Calculated properties

Calculations on Au1 Fe2 Zr3 (P4/mmm) with MS-PBEl (remark: doubtful: it includes the strain energy of another functional's geometry) yield a formation enthalpy of -0.33 eV atom⁻¹. With PET-OMAD-S (machine-learned potential), we obtain for Ta5Pb2C3 (R-3m) a bulk modulus B0 of 175 GPa.